r2SCAN+D3(BJ) predicts that As1 Ga2 N2 Sb1 (space group P3m1) (using the Ga2AlN2As cell parameters) has a DOS within ~0.2 eV of EF of 0.321 states/eV per atom.
r2SCAN+rVV10 predicts that Sc2Rh4ZnGa (space group P4/mmm) has a DOS within ~0.2 eV of EF of 0.311 states/eV per atom.